{"compound": "bixbyite In2O3", "space_group": "Ia-3", "system": "Be replacing In, charge +1, spin 1, on the In site with 6 O at a mean 2.19 Å, about C1 symmetry, nucleus: In with 6 O at 2.11 to 2.25 Å, 2.25 Å from the atom with the most spin", "method": "r2SCAN on HSE06 geometries", "remark": "a lower, rearranged state exists; the isotropic part lacks core polarization", "A_iso(¹¹⁵In) [MHz]": -31.5, "axial hyperfine parameter b for indium-115 (with A∥ = a + 2b) [MHz]": -1.18}